Computed values

| Compound | System | Method | Remark | Initial-state part of the Be 1s shift (relative to Be on Ga's site at charge -1) [eV] | Final-state (screening) part of the Be 1s shift (relative to Be on Ga's site at charge -1) [eV] |
|---|---|---|---|---|---|
| β-gallium sesquioxide | beryllium–hafnium complex (Be_Ga–Hf_Ga), charge 0, on the Ga site with 6 O at 1.94 to 2.08 Å and the Ga site with 4 O at 1.84 to 1.87 Å, atom: Be with 4 O at 1.63 to 1.74 Å, part of the defect | r²SCAN ΔSCF | such values missed their lab check, which had only other elements; functionals differ on Be's initial-state shifts | 0.51 | -0.03 |